{"formula": "Ca₃SbBr₃", "sg": "Pm-3m, cubic", "xc": "r²SCAN+SOC", "conduction band spin splitting parameter αc [eV Å]": 0.00}
{"formula": "TiSrF₆", "sg": "Fm-3m, cubic", "xc": "r²SCAN+SOC", "conduction band spin splitting parameter αc [eV Å]": 0.00}